Simulation summary

Q: What does r2SCAN+rVV10 give for Mg3LaZr2 in P4/mmm?
A: The density of states within about 0.2 eV of the Fermi energy is 1.034 states/eV per atom.

Q: What does rev-vdW-DF2 give for a sheet of TiSnTeS3?
A: The density of states within about 0.2 eV of the Fermi energy is 0.209 states/eV per atom.

Q: What does revTPSS give for Lu3PBi2 in P-3m1 (-2.25% biaxial strain in the (0001) plane)?
A: The density of states within about 0.2 eV of the Fermi energy is 0.252 states/eV per atom.

Task: estimate the DFT-PBEsol result for Sr2AuZn in P21/m.
Answer: density of states within about 0.2 eV of the Fermi energy 0.650 states/eV per atom

Task: estimate the LAK result for MnFe5Pt2 in I4/mmm (on the lattice of MnFe5Co2).
Answer: density of states within about 0.2 eV of the Fermi energy 0.519 states/eV per atom, degree of spin polarisation around EF -56.92 % and highest spin magnetic moment among all atomic sites 3.036 μ_B

Q: What does WC give for YCoIn5 in P4/mmm (+2.4% uniaxial strain along [001])?
A: The density of states within about 0.2 eV of the Fermi energy is 0.393 states/eV per atom.

Q: What does hybrid DFT (HSE06) give for Mn2BiSb3 in Fmm2 (on the lattice of Ti2BiSb3)?
A: The density of states within about 0.2 eV of the Fermi energy is 0.371 states/eV per atom, the degree of spin polarisation around EF is -23.72 % and the highest spin magnetic moment among all atomic sites is 4.108 μ_B.

Task: estimate the DFT (LDA) result for Zr6CSn in R-3.
Answer: density of states within about 0.2 eV of the Fermi energy 0.943 states/eV per atom

Q: What does DFT-PBEsol give for PtCu6In in P-6m2 (at 2.5 GPa)?
A: The density of states within about 0.2 eV of the Fermi energy is 0.338 states/eV per atom.

Q: What does DFT-PBEsol give for Hf3InP in Cmcm (+2.4% uniaxial strain along [010])?
A: The density of states within about 0.2 eV of the Fermi energy is 0.712 states/eV per atom, the strain energy Es is 2.540 meV/atom and the uniaxial stress (tension positive) is 1.818 GPa.

Q: What does hybrid DFT (HSE06) give for SnGe4C in Cm (-0.5% uniaxial strain along [001])?
A: The density of states within about 0.2 eV of the Fermi energy is 0.061 states/eV per atom.

Q: What does DFT-PBEsol give for Cd7Cu in Fmmm?
A: The density of states within about 0.2 eV of the Fermi energy is 0.327 states/eV per atom.